{"formula": "Y₈C₃OSe₃", "sg": "R3̄m", "xc": "r2SCAN", "mean imaginary part of the interband dielectric function from 800 to 2500 nm": 9.3}
{"formula": "Rb₂NaEuCl₆", "sg": "Fm3̄m", "xc": "r²SCAN+rVV10", "volume [Å3/atom]": 30.0}
{"formula": "BaSrCa₂Pt", "sg": "P4/mmm", "xc": "r2SCAN", "average partial charge on barium by Bader partitioning [e]": 0.55, "average partial charge on strontium by Bader partitioning [e]": 1.02, "average partial charge on calcium by Bader partitioning [e]": 0.99, "average partial charge on platinum by Bader partitioning [e]": -3.33}
{"formula": "Hf₂Ti₃Ge₄", "sg": "P2₁/c", "xc": "r2SCAN", "calculated band gap in the presence of spin-orbit coupling [eV]": 0.00}